Simulation summary

According to RPBE//r2SCAN+rVV10, the reaction SiH3Cl(g) → SiH2Cl* + H* (dissociative adsorption) at neighbouring atoms of two dimers in one row (bare Si and bare Si) on 2×1-reconstructed clean Si(001) (A = 2.36 nm² per surface cell) (remark: not checked against measurements) has a precursor-state adsorption energy before reaction (negative = bound) of -0.02 eV. At the rev-vdW-DF2//r2SCAN+rVV10 level, the etch step (*O)3SiF + H2S(g) → (*O)2SiF(SH) + *OH (H2S breaking the Si-O back bond) on amorphous SiO2 surface bearing 4.1 OH per square nanometer (central Si with r(Si–F) = 1.58 Å and r(Si–O) = 1.60, 1.61, 1.63 Å before reaction, scissile bond 1.63 Å, A_cell = 1.45 nm²) (remark: not checked against measurements; one patch of a glass that a learned potential made; one site of one small amorphous model; the reference surface relaxed to a lower form; the surface is metastable, as it has a lower form) shows an adsorption energy of the pre-reaction complex (negative if exothermic) of -0.41 eV and a ΔE (separated reactants → product) of -0.42 eV.